At the DFT (r2SCAN) level, AuOSc2Ti (P4/mmm) shows an absorptive part of the interband relative permittivity at 3 eV of 7.9 and an absorptive part of the interband relative permittivity at 5 eV of 9.2.

According to DFT (r2SCAN), Ir4Mo5Ni (P4/mmm) has an absorptive part of the interband relative permittivity at 3 eV of 27 and an absorptive part of the interband relative permittivity at 5 eV of 13.

At the r2SCAN+rVV10 level, GaRhSr2 (R3m) shows an absorptive part of the interband relative permittivity at 3 eV of 5.3 and an absorptive part of the interband relative permittivity at 5 eV of 1.8.

According to DFT (r2SCAN), Cu3Si (P6_3/mmc) has an absorptive part of the interband relative permittivity at 3 eV of 21 and an absorptive part of the interband relative permittivity at 5 eV of 5.6.

According to DFT (r2SCAN), TaV2N (C2/m) has an absorptive part of the interband relative permittivity at 0.5 eV of 47, an absorptive part of the interband relative permittivity at 0.75 eV of 46, an absorptive part of the interband relative permittivity at 1 eV of 43, an absorptive part of the interband relative permittivity at 1.25 eV of 36, an absorptive part of the interband relative permittivity at 1.5 eV of 32 and an absorptive part of the interband relative permittivity at 2 eV of 27.

At the DFT (r2SCAN) level, Ba2CuZn3Ga4 (P-4m2) shows an absorptive part of the interband relative permittivity at 3 eV of 13 and an absorptive part of the interband relative permittivity at 5 eV of 5.4.

According to DFT (r2SCAN), CuLaNi4 (Cmmm) has an absorptive part of the interband relative permittivity at 0.5 eV of 53, an absorptive part of the interband relative permittivity at 0.75 eV of 53, an absorptive part of the interband relative permittivity at 1 eV of 42, an absorptive part of the interband relative permittivity at 1.25 eV of 37, an absorptive part of the interband relative permittivity at 1.5 eV of 33 and an absorptive part of the interband relative permittivity at 2 eV of 24.

At the r2SCAN+rVV10 level, Ba2Cu2Rh (R-3m) shows an absorptive part of the interband relative permittivity at 3 eV of 6.9 and an absorptive part of the interband relative permittivity at 5 eV of 3.6.

At the DFT (r2SCAN) level, NiIr2Zn3 (Cmmm) shows an absorptive part of the interband relative permittivity at 0.5 eV of 52, an absorptive part of the interband relative permittivity at 0.75 eV of 26, an absorptive part of the interband relative permittivity at 1 eV of 17, an absorptive part of the interband relative permittivity at 1.25 eV of 15, an absorptive part of the interband relative permittivity at 1.5 eV of 20 and an absorptive part of the interband relative permittivity at 2 eV of 18.

At the r2SCAN+rVV10 level, Se5TeTl4 (I4/m) shows an absorptive part of the interband relative permittivity at 0.5 eV of 65, an absorptive part of the interband relative permittivity at 0.75 eV of 27, an absorptive part of the interband relative permittivity at 1 eV of 19, an absorptive part of the interband relative permittivity at 1.25 eV of 16, an absorptive part of the interband relative permittivity at 1.5 eV of 27 and an absorptive part of the interband relative permittivity at 2 eV of 27.

At the DFT (r2SCAN) level, InPRh2 (Pmmn) shows an absorptive part of the interband relative permittivity at 3 eV of 12 and an absorptive part of the interband relative permittivity at 5 eV of 9.0.

At the DFT (r2SCAN) level, Bi4Pd15Zn (P4/mmm) shows an absorptive part of the interband relative permittivity at 3 eV of 12 and an absorptive part of the interband relative permittivity at 5 eV of 7.0.